DFT results

Formula & Symmetry & Method & Result \\
\hline
monoclinic Tl$_{2}$PbPu$_{3}$O$_{12}$ & C2 & r²SCAN & atomic volume 17 Å³ per atom \\
orthorhombic SrLaCuTe$_{3}$ & Cmcm & r2SCAN+rVV10 & m*$_{DOS}$ (electrons) 0.77 m_e; effective DOS N$_{c}$ (T = 300 K) 1.7e+19 cm⁻³; energy separation between the two lowest conduction bands 0.21 eV; hole mass 0.97 m_e; DOS effective mass m*$_{DOS}$ (holes) 1.3 m_e; effective valence band density of states (300 K) 3.9e+19 cm⁻³ \\
tetragonal MnCu$_{5}$In$_{2}$ & P4/mmm & r²SCAN & Cu–Cu nearest-neighbor distance 2.63 Å; nearest-neighbour Cu–In distance 2.63 Å; nearest-neighbour Mn–Cu distance 2.67 Å \\
Ba2Sr6Mg & P-6m2 & r²SCAN & transport spin polarization 7 % \\